Simulation summary

Lead as a solute on the (111) face of Cu (Fm$\bar{3}$m) (unreconstructed (332) vicinal face, close-packed B ledges with triangular microfacets, 11.7 Å terraces, Pb(ad) in an hcp hollow on the terrace, one per 7.6 Å of ledge) was studied in GGA-PBEsol, where its perpendicular distance d$_⊥$ above the bulk-terminated terrace equals 2.13 Å and its shortest Pb-Cu interatomic distance equals 2.64 Å.
Within GGA-PBEsol, adsorbed N* on the (110) facet of W (Im$\bar{3}$m) ((5 4 $\bar{1}$) vicinal slab, no reconstruction, steps ∥ [1$\bar{1}$1], terraces 11.6 Å across, 1 N/8.2 Å of step, mid-terrace adsorption with 3-fold bonding to terrace W) is found to have a perpendicular distance d$_⊥$ above the bulk-terminated terrace of 1.09 Å and a shortest N-W interatomic distance of 1.96 Å.